Simulation summary

Task: estimate the DFT-r2SCAN result for La12ZnSn3 (P4/mmm).
Answer: states at the Fermi level per eV per atom of its element (La 5d) 1.32, states at the Fermi level per eV per atom of its element (La 4f) 0.15, states at the Fermi level per eV per atom of its element (Zn 3d) 0.013, states at the Fermi level per eV per atom of its element (Sn 5s) 0.020 and states at the Fermi level per eV per atom of its element (Sn 5p) 0.38